DFT results

* Mg2SnGeP4 in I-4: r2SCAN with independent particles and HSE06's gap, at long wavelengths long-wave birefringence by independent particles 0.044, long-wave refractive index by independent particles 2.85
* La3YO6 in R-3: r2SCAN with independent particles and HSE06's gap, at long wavelengths long-wave birefringence by independent particles 0.009, long-wave refractive index by independent particles 1.93
* cubic Fe₂GeO₄ in Fd3̄m: r2SCAN+U with independent particles and r2SCAN+U's gap, at long wavelengths long-wave birefringence by independent particles 0.003, long-wave refractive index by independent particles 2.06
* zinc-blende InP in F-43m: r2SCAN+rVV10 with independent particles and HSE06's gap, at long wavelengths long-wave birefringence by independent particles 0.000, long-wave refractive index by independent particles 3.02 [experiment: refractive index = 3.41 (at the band gap energy)]
* CaUO4 in R-3m: r2SCAN with independent particles and HSE06's gap, at long wavelengths long-wave birefringence by independent particles 0.026, long-wave refractive index by independent particles 2.24
* Cu3Mo2O9 in Pnma: r2SCAN+U with independent particles and r2SCAN+U's gap, at long wavelengths long-wave birefringence by independent particles 0.058, long-wave refractive index by independent particles 2.18
* Sr3AlSb3 in Cmce: an independent-particle absorption spectrum (r2SCAN+rVV10, shifted to G0W0's gap) long-wave birefringence by independent particles 0.100, spread of the onset of absorption between polarisations 0.12 eV, long-wave refractive index by independent particles 2.93, electronic permittivity by independent particles 8.58, theoretical height of the onset of absorption above the band gap 0.43 eV
* Na2MgSnTe4 in I-42m: r2SCAN+rVV10 with independent particles and G0W0's gap, at long wavelengths long-wave birefringence by independent particles 0.242, long-wave refractive index by independent particles 2.66